Computed values

Q: What does HSE06 give for Al5N2P3 (R3m, no. 160) (remark: doubtful: it includes the strain energy of another functional's geometry)?
A: The formation energy from the elements is -0.70 eV/atom.

Q: What does r²SCAN give for LaSeF (P63mc)?
A: The formation energy from the elements is -3.19 eV/atom.

Task: estimate the r²SCAN result for Al4InPtY (P4/mmm, no. 123).
Answer: formation energy from the elements -0.66 eV/atom

Q: What does PBEsol+D3(BJ) give for Al2Zn2MgLa (P-3m1, no. 164)?
A: The formation energy from the elements is -0.30 eV/atom.